vanadium germanide V7Ge [I4/mmm, #139], neutral vanadium vacancy (Vac_V) (site 1 of 3), supercell size: 32 atoms, chemical potential limit: Ge-rich
functional: r2SCAN
E_form: 1.6 eV

MgLa2MoO6 [R-3], neutral O vacancy, 30-atom cell, from the pure elements
functional: r2SCAN
E_form: 5.3 eV

vanadium ruthenium cobalt silicide VRuCoSi3 [R3m, #160], neutral ruthenium vacancy (Vac_Ru), relative to the pure elements, supercell of 24 atoms
functional: r2SCAN
E_form: 1.3 eV

rubidium potassium silver phosphide RbKAgP [Amm2, #38], neutral silver vacancy (V_Ag), relative to the pure elements, supercell of 32 atoms
functional: r2SCAN+D3(BJ)-ATM
E_form: 1.6 eV